Relaxed structures from a DFT study of the etch step COF2(g) → COF (near the surface, with no covalent bond to it) + F (on 3 Mo) (COF2 breaking its C-F bond) on monolayer MoS2, with one top S in 16 missing

They can include metastable forms, forms that only their symmetry keeps from distorting, and reference structures, such as a clean host or a free molecule. Many lattices were held, and may come from another functional. Learned potentials proposed many of the starting structures, and made any amorphous part.

A slab (1 C, 2 F, 16 Mo, 1 O and 31 S atoms), relaxed in r2SCAN+rVV10 with the first atom held:
51
Lattice="12.6927 0 0 -6.3464 10.9922 0 0 0 20" pbc="T T F"
S 1.587 0.916 6.052
S 11.075 0.917 6.049
S 6.331 9.177 6.001
S 4.747 0.936 6.103
S 7.912 0.935 6.101
S -0.015 3.682 6.076
S 3.168 3.675 6.092
S 6.33 3.676 6.102
S 9.494 3.678 6.089
S -1.604 6.433 6.078
S 1.574 6.433 6.078
S 4.767 6.424 6.053
S 7.894 6.426 6.051
S -3.197 9.201 6.053
S -0.016 9.19 6.094
S 3.165 9.2 6.054
Mo -0.016 1.82 7.606
Mo 3.151 1.838 7.646
Mo 9.51 1.839 7.642
Mo -1.606 4.596 7.632
Mo 1.576 4.596 7.634
Mo 4.751 4.607 7.645
Mo 7.911 4.607 7.644
Mo -3.217 7.362 7.608
Mo -0.015 7.352 7.635
Mo 3.186 7.361 7.609
Mo 6.33 7.401 7.569
Mo -4.825 10.067 7.57
Mo -1.615 10.095 7.647
Mo 1.583 10.096 7.647
Mo 4.794 10.068 7.569
Mo 6.33 1.849 7.662
S 1.522 0.861 9.163
S 4.732 0.928 9.211
S 7.93 0.929 9.209
S 11.136 0.865 9.158
S -0.016 3.66 9.172
S 3.154 3.684 9.198
S 6.332 3.694 9.209
S 9.509 3.684 9.196
S -1.621 6.441 9.173
S 1.591 6.441 9.175
S 4.784 6.503 9.163
S 7.878 6.503 9.161
S -3.276 9.174 9.163
S -0.016 9.175 9.199
S 3.246 9.174 9.165
F 6.533 8.779 11.279
C 5.483 9.243 11.93
O 5.253 10.372 12.153
F 4.75 8.21 12.289

A slab (1 C, 2 F, 16 Mo, 1 O and 31 S atoms), relaxed in r2SCAN+rVV10 with the first atom held:
51
Lattice="12.6927 0 0 -6.3464 10.9922 0 0 0 20" pbc="T T F"
S 1.587 0.916 6.052
S 4.769 6.413 6.044
S 7.907 6.408 6.041
S -3.18 9.193 6.045
S 6.338 9.172 6.024
S 4.757 0.924 6.066
S 7.916 0.922 6.063
S 11.095 0.9 6.055
S -0.009 3.658 6.073
S 3.167 3.673 6.064
S 6.338 3.668 6.069
S 9.509 3.671 6.057
S -1.595 6.42 6.061
S 1.581 6.422 6.065
S -0.007 9.175 6.069
S 3.172 9.199 6.06
Mo -0.012 1.802 7.634
Mo 3.168 1.834 7.612
Mo 6.338 1.839 7.624
Mo 9.515 1.831 7.591
Mo -1.602 4.583 7.618
Mo 1.584 4.583 7.62
Mo 4.755 4.593 7.62
Mo 7.924 4.59 7.618
Mo -3.202 7.348 7.597
Mo -0.009 7.342 7.618
Mo 6.342 7.344 7.573
Mo 3.188 7.351 7.602
Mo -4.773 10.079 7.577
Mo -1.598 10.088 7.624
Mo 1.58 10.093 7.625
Mo 4.774 10.079 7.603
F 6.354 9.153 8.819
S 1.569 0.873 9.167
S 4.75 0.924 9.185
S 7.937 0.93 9.181
S 11.152 0.853 9.22
S -0.011 3.665 9.171
S 3.167 3.667 9.176
S 6.34 3.675 9.176
S 9.515 3.656 9.172
S -1.612 6.427 9.161
S 1.594 6.429 9.163
S 4.78 6.454 9.157
S 7.904 6.45 9.155
S -3.223 9.17 9.157
S -0.009 9.169 9.179
S 3.201 9.17 9.164
C 6.035 10.775 11.05
F 5.459 9.54 11.329
O 0.055 0.467 11.938

A slab (1 C, 2 F, 16 Mo, 1 O and 31 S atoms), relaxed in r2SCAN+rVV10 with the first atom held:
51
Lattice="12.6927 0 0 -6.3464 10.9922 0 0 0 20" pbc="T T F"
S 1.587 0.916 6.052
S 6.329 9.178 5.998
S 4.748 0.936 6.103
S 7.913 0.936 6.104
S 11.074 0.917 6.053
S -0.017 3.68 6.079
S 3.167 3.676 6.092
S 6.331 3.676 6.105
S 9.493 3.676 6.095
S -1.605 6.431 6.079
S 1.572 6.431 6.078
S 4.766 6.425 6.052
S 7.894 6.425 6.056
S -3.197 9.2 6.053
S -0.017 9.189 6.092
S 3.164 9.2 6.052
Mo -0.016 1.818 7.608
Mo 3.152 1.838 7.646
Mo 9.51 1.838 7.647
Mo -1.607 4.595 7.636
Mo 1.575 4.595 7.635
Mo 4.75 4.608 7.646
Mo 7.91 4.606 7.649
Mo -3.215 7.363 7.609
Mo -0.016 7.351 7.636
Mo 3.184 7.362 7.608
Mo 6.328 7.404 7.568
Mo -4.826 10.065 7.568
Mo -1.614 10.095 7.646
Mo 1.583 10.094 7.646
Mo 4.793 10.065 7.568
Mo 6.33 1.848 7.664
S 1.524 0.859 9.163
S 4.731 0.927 9.211
S 7.929 0.925 9.211
S 11.139 0.858 9.163
S -0.015 3.659 9.174
S 3.153 3.684 9.198
S 6.329 3.694 9.212
S 9.509 3.683 9.2
S -1.622 6.441 9.176
S 1.591 6.441 9.174
S 4.782 6.507 9.162
S 7.877 6.508 9.162
S -3.275 9.176 9.162
S -0.016 9.174 9.199
S 3.245 9.174 9.163
O 6.458 9.066 11.233
C 6.954 8.204 11.859
F 6.361 7.102 12.267
F -4.495 8.173 12.288

A slab (1 C, 2 F, 16 Mo, 1 O and 31 S atoms), relaxed in r2SCAN+rVV10 with the first atom held:
51
Lattice="12.6927 0 0 -6.3464 10.9922 0 0 0 20" pbc="T T F"
S 1.587 0.916 6.052
S 3.162 9.2 6.049
S 6.331 9.178 5.996
S 4.746 0.936 6.103
S 7.911 0.936 6.102
S 11.074 0.916 6.05
S -0.016 3.68 6.078
S 3.167 3.676 6.093
S 6.329 3.676 6.103
S 9.493 3.676 6.091
S -1.604 6.431 6.077
S 1.571 6.431 6.077
S 4.766 6.424 6.053
S 7.894 6.424 6.05
S -3.198 9.201 6.051
S -0.019 9.189 6.091
Mo -0.016 1.817 7.607
Mo 3.151 1.838 7.647
Mo 9.509 1.838 7.644
Mo -1.607 4.595 7.633
Mo 1.575 4.595 7.635
Mo 4.75 4.606 7.647
Mo 7.91 4.607 7.644
Mo -3.216 7.362 7.606
Mo -0.017 7.351 7.634
Mo 3.182 7.363 7.606
Mo 6.331 7.404 7.565
Mo -4.826 10.064 7.568
Mo -1.616 10.094 7.645
Mo 1.581 10.095 7.643
Mo 4.793 10.065 7.565
Mo 6.33 1.849 7.662
S 1.523 0.858 9.163
S 4.732 0.926 9.211
S 7.929 0.926 9.208
S 11.137 0.858 9.16
S -0.017 3.658 9.173
S 3.152 3.683 9.199
S 6.331 3.695 9.211
S 9.507 3.683 9.197
S -1.623 6.441 9.173
S 1.59 6.441 9.173
S 4.782 6.508 9.16
S 7.878 6.507 9.159
S -3.278 9.173 9.162
S -0.017 9.173 9.197
S 3.242 9.176 9.159
O 6.302 9.095 11.23
C 5.782 8.231 11.833
F 6.341 7.099 12.207
F 4.539 8.228 12.268

A slab (1 C, 2 F, 16 Mo, 1 O and 31 S atoms), relaxed in r2SCAN+rVV10 with the first atom held:
51
Lattice="12.6927 0 0 -6.3464 10.9922 0 0 0 20" pbc="T T F"
S 1.587 0.916 6.052
S 11.073 0.916 6.048
S -3.198 9.199 6.049
S 3.163 9.198 6.048
S 6.331 9.176 5.995
S 4.746 0.935 6.102
S 7.909 0.935 6.099
S -0.017 3.679 6.075
S 3.167 3.674 6.092
S 6.328 3.676 6.102
S 9.49 3.676 6.089
S -1.607 6.429 6.074
S 1.571 6.429 6.075
S 4.766 6.422 6.051
S 7.892 6.423 6.05
S -0.019 9.187 6.089
Mo -0.018 1.817 7.604
Mo 3.152 1.838 7.647
Mo 9.507 1.838 7.641
Mo -1.609 4.593 7.631
Mo 1.574 4.593 7.633
Mo 4.75 4.607 7.645
Mo 7.908 4.607 7.644
Mo -0.018 7.349 7.631
Mo -3.218 7.36 7.605
Mo 3.183 7.36 7.604
Mo 6.329 7.402 7.566
Mo -4.826 10.063 7.566
Mo -1.616 10.093 7.643
Mo 1.582 10.093 7.641
Mo 4.792 10.064 7.563
Mo 6.329 1.848 7.661
S 1.521 0.86 9.161
S 4.732 0.924 9.211
S 7.928 0.925 9.206
S 11.134 0.859 9.157
S -0.018 3.658 9.171
S 3.152 3.684 9.198
S 6.33 3.693 9.21
S 9.506 3.682 9.195
S -1.623 6.439 9.171
S 1.589 6.44 9.171
S 4.782 6.507 9.16
S 7.876 6.507 9.161
S -3.275 9.171 9.159
S -0.017 9.171 9.195
S 3.244 9.173 9.158
F 6.415 9.338 11.194
C -5.58 10.15 11.969
F -0.004 0.185 12.26
O -4.479 9.977 12.336
